DFT results

Sr2ZrSnO6 (I4/m), +1.5% equibiaxial strain in (001)
functional: rVV10
calculated direct gap Eg,dir: 4.022 eV

Pd4Co2Si3 (Amm2), spins ferromagnetic
functional: GGA-PBE
density of states within about 0.2 eV of the Fermi energy: 0.605 states/eV per atom
spin polarization P close to the Fermi level: -24.85 %
largest on-site spin moment: 0.441 μ_B

CoPtFe (P3m1)
functional: EAM (force field)
bulk modulus K: 177 GPa

SnSi6C3 (Cm), at 9 GPa
functional: GGA-PBEsol
first-shell C bond distance (max.): 1.894 angstrom
relative volume change: -5.878 %